First-principles data

Compound & Space group & Functional & Result & experiment \\
\hline
Al6C3N2 & R-3m & DFT (r2SCAN) & density 3.04 g/cm³; energy above competing phases 101 meV/atom; cohesive energy 5.54 eV/atom; states at Fermi level 0.05 per eV per atom & density = 3.076 g/cm³ (X-ray density, X-ray diffraction) \\
Cs2LaReO6 & Fm-3m & r²SCAN+rVV10 & density 7.00 g/cm³; cohesive energy 5.52 eV/atom & - \\
Hf3Ni2PtAl3 & P-62m & DFT (r2SCAN) & density 10.63 g/cm³; energy above competing phases 5 meV/atom; cohesive energy 5.80 eV/atom; states at Fermi level 0.28 per eV per atom & - \\
NiCrO(PO4) & Pnma & DFT (r2SCAN) & density 4.38 g/cm³; energy above competing phases -10 meV/atom; cohesive energy 5.36 eV/atom & - \\
AlCrF5 & Cmmm & r²SCAN+U & density 2.86 g/cm³; energy above competing phases 84 meV/atom & - \\
LiReO4 & P3121 & DFT (r2SCAN) & density 4.20 g/cm³; energy above competing phases 14 meV/atom; cohesive energy 5.40 eV/atom & LiReO4 (P-1): density = 4.81 g/cm³ \\
Zr6NiAl2 & P-62m & DFT (r2SCAN) & density 6.00 g/cm³; energy above competing phases 7 meV/atom; cohesive energy 5.48 eV/atom; states at Fermi level 1.10 per eV per atom & - \\
double perovskite Sr2AlSbO6 & - & DFT (r2SCAN) & density 5.94 g/cm³; energy above competing phases -41 meV/atom; cohesive energy 5.46 eV/atom & - \\
AlVMo2O6 & R32 & DFT (r2SCAN) & density 6.03 g/cm³; energy above competing phases 53 meV/atom; cohesive energy 6.04 eV/atom & - \\
Cs3BAs2 & C2/c & r²SCAN+rVV10 & density 4.04 g/cm³; energy above competing phases -54 meV/atom; cohesive energy 3.01 eV/atom & Cs3BAs2 (phase not stated): density = 3.929 g/cm³ (monoclinic, calculated from X-ray cell) \\
Fe36B11 & Pm & DFT (r2SCAN) & density 7.45 g/cm³; energy above competing phases 43 meV/atom; cohesive energy 5.15 eV/atom; states at Fermi level 0.46 per eV per atom & - \\
Ti2AgAl & I4/mmm & optB86b-vdW & density 5.88 g/cm³; energy above competing phases 64 meV/atom; states at Fermi level 1.38 per eV per atom & - \\